Simulation summary

| Crystal | Case | Theory | Remark | Segregation energy from a substitutional site in bulk Mo (negative if bound) [eV] |
|---|---|---|---|---|
| magnesium at the Σ5 (310)[001] symmetric tilt grain boundary in bcc molybdenum | substitutional at the most compressed Mo site, one solute per 0.78 nm² | DFT-r2SCAN | this method missed its lab check | 0.12 |